Computed values

A surface In atom (bonded to 3 As, and to C of the adsorbate; 0.1 Å below the adsorbate-free surface's top heavy atom) beside the adsorbed product of the step AlMe3 → AlMe2* + Me* on clean InAs(110) (coverage 0.64 per nm²) was studied in r2SCAN+rVV10 (remark: the product may have lower forms), where its shortest In–As bond length equals 2.68 Å, its longest In-As bond distance equals 2.81 Å and its In(surface)-C(adsorbate) bond distance equals 2.17 Å.